DFT results

Crystal; Symmetry; Theory; Average phonon frequency of the Sr atoms [1/cm]; Average phonon frequency of the O atoms [1/cm]; Average phonon frequency of the Se atoms [1/cm]
tetragonal Sr5OSe4; I4, No. 79; r2SCAN+rVV10; 118; 228; 128